First-principles data

- fourth intermediate in the aqueous cleavage of the Si-N bond of Si(NH2)2-NH in the ring Si(NH2)2NH(SiH2NH)2 (a cluster model of silicon nitride) by acid hydrolysis with H3O⁺, 3 further explicit waters, etchant at 1 mol/L, associative path; at this point: adduct: ωB97M-V/SMD//B3LYP-D4 Si(central)–N(leaving) Wiberg index 0.50, central Si atomic charge (IAO) 1.75 e, charge of the departing N atom in the intrinsic atomic orbital basis -0.97 e, new-bond Si–O Wiberg index 0.80
- second intermediate in the aqueous cleavage of the Si-N bond of Si(NH2)3-N(SiH3)2 (a cluster model of silicon nitride) by water (helped by NH4⁺), 3 further explicit waters, etchant at 1 mol/L, associative path; at this point: adduct: ωB97M-V/SMD//B3LYP-D4 Si(central)–N(leaving) Wiberg index 0.67, central Si atomic charge (IAO) 1.73 e, charge of the departing N atom in the intrinsic atomic orbital basis -1.34 e, new-bond Si–O Wiberg index 0.76